Calculated properties

| Crystal | Symmetry | System | Method | Minimum boron–oxygen separation within the combined coordination environment of B and its starting site [Å] | B–O stretching force constant for the nearest O among the neighbors of B and of its initial site [eV/Å²] | B–O distance for the 2nd to 3rd nearest O atoms among the neighbors of B and of its initial site [Å] | Spring constant for stretching between boron and each of the 2nd through 3rd closest oxygen atoms adjacent to it or to its initial position [eV/Å²] | Boron–oxygen separation for the 4th closest O in the combined coordination environment of B and its unrelaxed site [Å] | B–O bond-stretching force constant (4th closest O atom among the neighbours of B and of its original site) [eV/Å²] |
|---|---|---|---|---|---|---|---|---|---|
| bixbyite In2O3 | Ia-3 | boron on the indium site, off-center B at the In(C2) site, vacancy-interstitial-like geometry, charge-neutral defect | DFT-PBEsol | 1.40 | 18.7 | 1.42 | 16.4 | 3.07 | -0.7 |